First-principles data

When Cu diffusing interstitially in 4H-silicon carbide (path: the lowest for long-range travel, charge +1) is calculated with HSE06 (remark: a rival form or path lies close; not checked against measurements), the lowest eigenvalue of the saddle-point elastic dipole tensor relative to the orientation-averaged ground state (positive for lattice expansion) is -3.4 eV, the intermediate principal component of the activation elastic dipole, saddle point minus orientation-averaged ground state (positive if it expands the crystal) is 5.2 eV and the largest eigenvalue of ΔPij = Pij(saddle) − ⟨Pij(ground state)⟩ averaged over orientations (positive for lattice expansion) is 6.5 eV.